Simulation summary

Task: estimate the DFT-r2SCAN result for Ni3AuBi8 (R-3).
Answer: volume per atom 24.4 Å^3/atom

Task: estimate the DFT (LDA) result for the (11-20) surface of ZnInF6 (R-3) (13.2 Å film).
Answer: density of states within about 0.2 eV of the Fermi energy 1.071 states/eV per atom

Q: What does DFT-PBEsol give for TlMnSbI6 (P312)?
A: The largest atomic spin magnetic moment is 4.441 μB.

Q: What does DFT-HSE06 give for TiNbSb (P4/nmm)?
A: The theoretical electronic band gap is 0.00 eV.

Task: estimate the DFT-HSE06 result for the (10-11) surface of Ba4Au3 (R-3m) (9.4 Å thick film).
Answer: E_vac − EF 2.47 eV

Q: What does r²SCAN+rVV10 give for Be replacing Ni in Ni2B (I4/mcm) (sublattice concentration 1/16)?
A: The density of states within about 0.4 eV of the Fermi energy is 0.553 states/eV per atom.

Q: What does DFT-PBEsol give for Rh replacing W in monoclinic WP2 (sublattice concentration 1/12)?
A: The ΔE_sub is 0.48 eV.

In experiments on Ga0.75Al0.25As (alloy, F-43m), the band gap is 1.81 eV (film, 300 K, direct, reflectivity).
Q: What does DFT-HSE06 give for Ga3AlAs4 (P21)?
A: The theoretical largest gap near EF is 0.307 eV and the theoretical HOMO-LUMO gap is 0.307 eV.